amorphous InZnO_x (In/Zn = 1/1), O atom (bonded to 2 In and 2 Zn; 2.47 Å from the defect) at interstitial H (charge -1; as a hydroxyl; nearest metals In at 2.6 Å, Zn at 2.6 Å, In at 2.6 Å, Zn at 2.7 Å and In at 2.9 Å); r2SCAN (remark: such values missed their lab check; a learned potential made the glass; it may ionize in a larger cell; metals trap two of the electrons, and in HSE06 such forms are almost never as stable as charge +1); quadrupole coupling C_Q of ¹⁷O 2.83 MHz; field-gradient asymmetry η 0.29
O DB with two Al back bonds near the amorphous Al$_2$O$_3$/monolayer MoS$_2$ interface, 1.7 Å into the amorphous Al2O3 from interface 1, Fermi level at the VBM of monolayer MoS2, against H2 molecules; HISS (remark: one site in one model; not checked against measurements); formation energy from the H-passivated site (charge 0) 3.31 eV; formation energy from the H-passivated site (charge -1) 3.59 eV
the gas-phase dissociative ionization e⁻ + AuCl(CNMe) → Au(CNMe)⁺ + Cl + 2 e⁻, CNMe: methyl isocyanide; CCSD(T)//ωB97X-D3(BJ) (remark: not checked against measurements); thermochemical threshold energy at 0 K 11.08 eV
gaseous TeOCl⁻, singlet, anion of: chlorooxotellurium; ωB97X-D3(BJ) (remark: a ground state's spin is unsure); Hirshfeld charge on the Te atom -0.06 e; Hirshfeld charge on the O atom -0.56 e; Hirshfeld charge on the Cl atom -0.39 e
paired Al_Hf and V_O at the 180° DW on (010) in o-Hf$_{0.5}$Zr$_{0.5}$O$_2$ (Pca2_1), with the tetragonal pattern kept and the polar layers in register, cations ordered in planes that alternate along c, charge +1, defect at (0, 0, 0) and (-0.25, -0.25, -0.25) of the non-polar parent's cell, 3-fold O site, one defect per 53 Å² of wall; LDA on r2SCAN+rVV10 geometries (remark: not checked against measurements; the defect partly reverses its neighbours; uncorrected for its images' field, which can attract the wall); size of its energy difference between the two domains 0.682 eV
the gas-phase reaction Te(OEt)2 → Te(OEt) + OEt; a collision-limit estimate on r2SCAN-D4//PBE0-D3(BJ) (remark: not checked against measurements); log10 of an upper bound on the high-pressure rate constant in s⁻¹ (200 °C) -3.4; log10 of an upper bound on the high-pressure rate constant in s⁻¹ (300 °C) 0.8; log10 of an upper bound on the high-pressure rate constant in s⁻¹ (400 °C) 3.7
dissociation of adsorbed cyclo[C(CH$_2$CH$_3$)(SiCl)CHCHCHCH] into adsorbed EtCp and SiCl on the Si-terminated (111) surface of NiSi$_2$; harmonic transition-state theory on rev-vdW-DF2 (remark: this method missed its lab check on barriers; no saddle, as the path falls straight to the products); log10 of the forward rate constant in s⁻¹ (200 °C) 9.8; log10 of the forward rate constant in s⁻¹ (300 °C) 10.5; log10 of the forward rate constant in s⁻¹ (400 °C) 11.0; log10 of the backward rate constant in s⁻¹ (300 °C, per site at unit coverages) 10.2
borophosphosilicate glass with a 3:2:14 molar ratio of boron to phosphorus to silicon (model composition Si$_{28}$B$_6$P$_4$O$_{75}$), one HF molecule; r2SCAN+rVV10 (remark: not checked against measurements; the glass is a bond-switching model; for the intact gas, which may also react with the glass); barrier to permeation (highest point of the easiest path through the glass, relative to the free gas, median over 5 cells) -0.16 eV; barrier to permeation with zero-point energy (highest point of the easiest path through the glass, relative to the free gas, median over 5 cells) -0.08 eV; barrier to diffusion (highest point of the easiest path through the glass, relative to the lowest site, median over 5 cells) 0.69 eV; barrier to diffusion with zero-point energy (highest point of the easiest path through the glass, relative to the lowest site, median over 5 cells) 0.70 eV
fluorinated m-HfO$_2$($\bar{1}$11), F areal density 18.3 × 10¹⁴ cm⁻², reaction Hf* + 4 F* + H2(g) → Hf vacancy + HfHF3(g) + HF(g) at a top Hf atom (originally bonded to already come out onto the surface, 6.3 Å from its site, and has 6 F), in a rebuilt form of the surface, 1.31 nm² cell; HSE06-D3(BJ)//r2SCAN+rVV10 (remark: r2SCAN+rVV10 missed its lab check on which materials etch; the surface has many rebuilt forms, and lower ones may exist; the surface is metastable, as it has a lower form); overall reaction energy per atom removed 4.60 eV
transition state in the aqueous oxidation of the Ge-H bond of GeH(SiH3)2-H (a cluster model of SiGe) by H2O2, 3 further explicit waters, etchant at 1 mol/L, one-step oxidation; at this point: Ge-O forms, H-O forms, Ge-H breaks, O-O breaks and 4 H transfers; B3LYP-D4/C-PCM; Ge-H distance (bond to the leaving group) 1.677 Å; magnitude of the imaginary frequency 856 cm-1; Ge-O distance (forming bond) 2.941 Å; angle between the forming bond and the bond to the leaving group 9 degrees
reaction Al(iPr-amd)(CH3)* → Al(iPr-amd)* + CH3* on Al/Ni-terminated NiAl(110), iPr-amd: N,N'-diisopropylacetamidinate; harmonic transition-state theory on RPBE//rev-vdW-DF2; log10 of the forward rate constant in s⁻¹ (200 °C) 9.1; log10 of the forward rate constant in s⁻¹ (300 °C) 9.9; log10 of the forward rate constant in s⁻¹ (400 °C) 10.4; log10 of the backward rate constant in s⁻¹ (300 °C, per site at unit coverages) 9.1
Ga$_2$O$_3$ in the amorphous phase, O atom (bonded to 4 Ga; 3.09 Å from the defect) at an O vacancy holding one H (charge -1; as H on metal; the missing O was bonded to 3 Ga; nearest metals Ga at 1.7 Å, Ga at 1.8 Å, Ga at 2.5 Å, Ga at 3.0 Å and Ga at 3.7 Å); HSE06 on r2SCAN geometries (remark: such values missed their lab check; a learned potential made the glass; metals trap two of the electrons, and in HSE06 such forms are almost never as stable as charge +1); quadrupole coupling C_Q of ¹⁷O -3.33 MHz
ZrO$_2$ in the tetragonal P42/nmc structure with Sb replacing 18.8% of the cations, charge-balanced by vacancies on 4.69% of the O sites, stress-free, one quasi-random Zr26Sb6O61 cell; r2SCAN+rVV10 (remark: this method missed its lab check; the tetragonal cell is distorted, and is tetragonal only on average); mean static permittivity (at fixed strain) 33.2; lowest principal static permittivity (at fixed strain) 24.4; middle principal static permittivity (at fixed strain) 34.4; highest principal static permittivity (at fixed strain) 40.9
pristine RuAl (110) facet, Cl atom (bonded to Al and 2 Ru of the surface) of reacted HfCl4 (split into Cl3Hf (on Al and Ru) and Cl (on Al and Ru)), coverage 1.00 per nm²; PBEsol ΔSCF on r2SCAN+rVV10 geometries (remark: not checked against measurements; other products may be lower); core-level Cl 2p3/2 binding-energy shift (relative to Cl bonded to Hf in gaseous HfCl4, after adding the adsorbate-free surface's work function) -2.39 eV
F* + SiH$_4$* → HF* + SiH$_3$* on Si-terminated tetragonal MoSi$_2$(112); RPBE//rev-vdW-DF2; activation barrier from the separately adsorbed reactants 2.05 eV
amorphous phase of InGaZnO$_4$ (270 K/ps quench), Ga atom (bonded to 4 O; 3.98 Å from the defect) at interstitial H (charge -1; as H on metal; nearest metals Ga at 1.7 Å, Zn at 1.8 Å, Zn at 2.6 Å, In at 3.0 Å and Ga at 3.1 Å); LAK on r2SCAN geometries (remark: such values missed their lab check; a learned potential made the glass; usually not the lowest form at this charge); quadrupole coupling C_Q of ⁷¹Ga 34.7 MHz
amorphous mixed oxide of indium, gallium and zinc in the atomic proportions 3:1:2, In atom (bonded to 6 O at 2.17 to 2.28 Å), defect-free, quenched sample 7; HSE06 on r2SCAN geometries (remark: such values missed their lab check, which had only other elements; a learned potential made the glass); quadrupole coupling C_Q of ¹¹⁵In -72 MHz
TiI4 adsorbed on H-terminated Si(100)-(2×1) with one H per dimer atom, coverage 0.85 per nm², intact; r2SCAN+rVV10; shortest nonbonded distance from adsorbate Ti to surface H 3.21 Å; largest change in I-Ti bond length on adsorption 0.005 Å
gas-phase dissociation InMe(NH2)2⁻ → InMe(NH2) + NH2⁻; ωB97M-V//ωB97X-D3(BJ) (remark: not checked against measurements); dissociation energy at 0 K 2.77 eV
gaseous AsPhCl2, name: dichloro(phenyl)arsine; PBE0-D3(BJ)//ωB97X-D3(BJ) (remark: not checked against measurements); vertical ionization energy 9.35 eV; adiabatic ionization energy 8.86 eV; vertical electron affinity 0.31 eV; adiabatic electron affinity 1.60 eV; anion vertical detachment energy 3.45 eV
the gas-phase ion-pair formation e⁻ + GaBr3(NCMe) → GaBr2(NCMe)⁺ + Br⁻ + e⁻, NCMe: acetonitrile; B2GP-PLYP-D3(BJ)//ωB97X-D3(BJ) (remark: not checked against measurements); thermochemical threshold energy at 0 K 6.73 eV
CuAu-I ordered In$_{0.5}$Ga$_{0.5}$As, Sn substituting for In, In and Ga in alternate (001) planes (the real alloy is mostly random), charge +1, atom: In with 4 As at 2.62 to 2.65 Å, 4.2 Å from the defect; r2SCAN ΔSCF (remark: such values missed their lab check, which had only other elements; one k-point can split like atoms by about 0.3 eV); core-level In 3d binding-energy shift (relative to the perfect crystal) 0.24 eV; initial-state part of the In 3d shift (relative to the perfect crystal) 0.24 eV; final-state (screening) part of the In 3d shift (relative to the perfect crystal) 0.00 eV
decomposition of surface-bound CHCHC to surface-bound CCHC and H on Rh(111) with 4.0 coadsorbed I atoms per nm², 1.01 nm² cell; RPBE//rev-vdW-DF2 (remark: not checked against measurements); reaction energy (each species adsorbed separately) 0.37 eV
amorphous GaZnO_x (Ga/Zn = 1/2), Zn atom (bonded to 4 O; 3.67 Å from the defect) at interstitial H (charge -1; as H on metal; nearest metals Zn at 1.6 Å, Zn at 1.8 Å, Ga at 2.8 Å, Ga at 2.9 Å and Ga at 3.1 Å); r2SCAN (remark: such values missed their lab check; a learned potential made the glass; usually not the lowest form at this charge; the sign means little, as η is near 1); quadrupole coupling C_Q of ⁶⁷Zn 6.1 MHz; field-gradient asymmetry η 0.99
amorphous mixed oxide of indium, gallium and zinc in the atomic proportions 1:4:1, O atom (bonded to 4 Ga; 2.84 Å from the defect) at interstitial H (charge -1; as a hydroxyl; nearest metals Ga at 2.6 Å, In at 2.7 Å, In at 2.8 Å, In at 2.9 Å and Zn at 2.9 Å); r2SCAN (remark: not checked against measurements; a learned potential made the glass; metals trap two of the electrons, and in HSE06 such forms are almost never as stable as charge +1; includes a lasting rearrangement of the glass; without the cell's charged background, about 0.2 eV higher per unit of positive charge; with the core hole its sign may differ); initial-state O 1s binding-energy shift (relative to its element's mean in the defect-free film) 0.01 eV; initial-state O 1s binding-energy shift (relative to the same atom without the defect) -0.10 eV
interstitial W atom inside a free-standing 2H-WSe$_2$ monolayer at +2% biaxial strain; dielectric-dependent range-separated hybrid r2SCAN (remark: the same atoms are lower as another defect; such values missed their lab check); transition level above valence band (+1/0) 0.80 eV; transition level below conduction band (+1/0) 1.49 eV; transition level relative to the vacuum level (+1/0) -5.05 eV; transition level above valence band (0/-1) 2.00 eV; transition level below conduction band (0/-1) 0.29 eV; transition level relative to the vacuum level (0/-1) -3.85 eV
amorphous mixed oxide of indium, gallium and zinc in the atomic proportions 1:3:2, O atom (bonded to 2 Ga and 1 Zn; to 3 Ga without the defect; 1.59 Å from the defect) at an O vacancy holding one H (charge +1; as H on metal; the missing O was bonded to 2 Ga and 1 Zn; nearest metals Ga at 1.7 Å, Zn at 1.9 Å, Ga at 2.1 Å, Ga at 2.9 Å and In at 3.5 Å); r2SCAN (remark: not checked against measurements; a learned potential made the glass; without the cell's charged background, about 0.2 eV higher per unit of positive charge; with the core hole its sign may differ); initial-state O 1s binding-energy shift (relative to its element's mean in the defect-free film) 0.22 eV; initial-state O 1s binding-energy shift (relative to the same atom without the defect) 0.23 eV
isolated system of one neutral lithium atom and one neutral krypton atom, lowest electronic state found, relative to the separate atoms; scalar-relativistic r2SCAN (remark: not checked against measurements); interaction energy (1.4 Å apart) 8.111 eV; interaction energy (1.5 Å apart) 5.570 eV; interaction energy (1.6 Å apart) 3.817 eV; interaction energy (1.8 Å apart) 1.799 eV; interaction energy (2 Å apart) 0.871 eV; interaction energy (2.2 Å apart) 0.450 eV
ScSi (space group Cmcm); r2SCAN + defect scattering theory (remark: not checked against measurements; this defect holds the excess only below a site fraction of about 3e-10 at 400 °C); residual resistivity per at.% of excess Si (dilute limit, with Sc vacancy as the compensating defect) 83.6 μΩ cm
amorphous InGaO_x (In/Ga = 1/5), O atom (neighbours Ga at 1.86 Å (which has 3 O), Ga at 1.90 Å (4 O), Ga at 1.92 Å (4 O); 2.14 Å from the defect) at an O vacancy (charge +1; the missing O was bonded to 1 In and 2 Ga; nearest metals Ga at 1.7 Å, In at 1.9 Å, Ga at 2.3 Å, Ga at 3.2 Å and Ga at 3.4 Å); HSE06 on r2SCAN geometries (remark: not checked against measurements; a learned potential made the glass; this form is never the stable one in HSE06); isotropic ¹⁷O hyperfine coupling -69.1 MHz; principal ¹⁷O hyperfine value (smallest in size) -57.3 MHz; principal ¹⁷O hyperfine value (middle in size) -57.9 MHz; principal ¹⁷O hyperfine value (largest in size) -92.1 MHz
overlayer of fluorine adatoms on the ZrSi$_2$(021) slab terminated by Si (bulk axes c < a < b), 0.92 nm² cell; optB88-vdW//rev-vdW-DF2 (remark: not checked against measurements; the surface itself rearranges; may be far too high, as forms that rebuild the surface were set aside); mean formation energy per adsorbate (15.3 per nm², against F2(g)) -4.09 eV; mean formation energy per adsorbate (17.5 per nm², against F2(g)) -4.04 eV; mean formation energy per adsorbate (18.6 per nm², against F2(g)) -4.00 eV
F_O in amorphous In-Ga-Zn-O (In:Ga:Zn = 1:3:6), at an O site originally bonded to Ga at 1.87 Å, Ga at 1.95 Å, Zn at 1.99 Å, Zn at 2.33 Å, Fermi level at the conduction band minimum, against ½F2 and ½O2; r2SCAN (remark: a learned potential made the glass; not checked against measurements; one site in one model); formation energy (charge +1) -0.52 eV